Crystal & Space group & Case & Theory & Remark & Ionization potential (IP) [eV] & experiment \\
\hline
tetragonal GaN3Sc2 & No. 139 & (001) surface, t_film = 6.6 Å & PBE & - & 3.37 & - \\
rhombohedral InSbSeTe2 & No. 160 & nanosheet, 1L nanosheet & LDA & - & 5.52 & - \\
trigonal tin dioxide & No. 164 & nanosheet, 1L nanosheet & r2SCAN+D3(BJ) & - & 8.78 & SnO2 (P42/mnm): ionisation energy = 7.9 eV \\
trigonal CdHg2Se3 & No. 156 & (11-20) surface, t_film = 6.5 Å & HSE06 & - & 5.89 & - \\
monoclinic Hf3S10Zr2 & No. 12 & nanosheet, 2-layer & PBE+D3(BJ) & - & 6.33 & - \\
rhombohedral CdSSeZn & No. 160 & (11-20) surface, t_film = 8.2 Å & HSE06@PBE & - & 6.50 & - \\
monoclinic BiSbSeTe2 & No. 12 & nanosheet, 1L nanosheet & PBEsol+D3(BJ) & - & 5.01 & - \\
rhombohedral Ga2SeTe & No. 160 & nanosheet, 1L nanosheet & PBEsol+D3(BJ)+SOC & doubtful & 5.14 & - \\
B2NP & P3m1 & (11-20) surface, 8.6 Å film & PBEsol & - & 4.72 & - \\
monoclinic Bi2Sb2SeTe5 & No. 12 & nanosheet, 1L nanosheet & LDA & - & 5.40 & - \\
monoclinic Ga4Se3Te & No. 10 & nanosheet, 2-layer & PBE+D3(BJ) & - & 5.40 & - \\
monoclinic MoSSe & No. 8 & nanosheet, 2-layer & PBE+D3(BJ) & doubtful & 5.17 & - \\
cubic calcium sulfate & No. 216 & (110) surface, t_film = 9.1 Å & WC & - & 6.64 & - \\
GeO3Ti & - & nanosheet & PBEsol & - & 5.72 & - \\
r-boron nitride & - & nanosheet, 1L nanosheet & TPSS & - & 5.79 & - \\
monoclinic HgI4Mg & No. 11 & nanosheet, 2-layer & HSE06@PBE & - & 6.75 & - \\
rhombohedral Bi2GeTe4 & No. 166 & nanosheet, 2-layer & LAK & - & 4.96 & - \\
ε-molybdenum trioxide & - & nanosheet, 3-layer & PBE0@PBE & - & 9.96 & MoO3 (Pnma): ionisation energy = 9.5 eV \\
fluorite cadmium fluoride & No. 225 & (111) surface, t_film = 12.7 Å & PBE0@PBE & - & 10.40 & CdF2 (Fm-3m): ionisation energy = 11.7 eV (photoemission threshold, Ar-sputtered and annealed surface, UPS) \\
monoclinic N5Sc4Y & No. 12 & (100) surface, t_film = 13.9 Å & PBEsol & - & 3.85 & - \\
Sn2Pt2Se5S3 & - & sheet & HSE06@PBE & doubtful: the reference from which the result counts may be unsound & 5.81 & - \\
monoclinic BiInSe3 & No. 12 & nanosheet, 1L nanosheet & HSE06@PBE & - & 5.96 & - \\
rhombohedral P2S6Sn & No. 146 & nanosheet, 2-layer & optB88-vdW & - & 6.16 & - \\
PbSnBr4 & C2/m & sheet, 1 layer & PBE0@PBE & - & 7.41 & - \\
trigonal AsGaInP & No. 156 & (11-20) surface, t_film = 8.1 Å & HSEsol & - & 5.72 & - \\
trigonal GaInSeTe & No. 156 & nanosheet, 4-layer & LDA & doubtful & 4.72 & - \\
monoclinic LiNa2O6Rh3 & No. 12 & (010) surface, t_film = 14.1 Å & r2SCAN0 & doubtful: the step to a band edge, which was taken from another method's bands, may not hold here & 4.65 & - \\
hexagonal-diamond Ge & P63/mmc & (10-10) surface, 13.8 Å film, hydrogen-capped & PBE & - & 3.70 & - \\
CdCoCl4 & C2/m & sheet, 1 layer & rev-vdW-DF2 & - & 6.64 & - \\
orthorhombic GeSe2Sn & No. 26 & nanosheet, 2-layer & LDA & doubtful & 5.01 & - \\
rhombohedral AlAsInP & No. 160 & (11-20) surface, t_film = 6.1 Å & PBE & - & 5.43 & - \\
stishovite (SiO2) & P42/mnm & (100) surface, 14.8 Å film & PBE & - & 8.52 & SiO2 (amorphous): ionisation energy = 9.4 eV \\